hydroxylated α-cristobalite SiO2(101) (single silanols, 4.9 OH/nm²), band of the antisymmetric deformation of CH3 bonded to Al (2 modes per cell) at the reacting site after the step O-SiMe3* + AlMe2(OiPr) → O-AlMe(OiPr)* + SiMe4 (earlier: SiMe3(NMe2) binds at O-H and loses NMe2 as HNMe2), 1.6 nm² supercell | r2SCAN+rVV10 (remark: not checked against measurements; the product may have lower forms) | infrared intensity per cell for polarization perpendicular to the surface 0.3 km/mol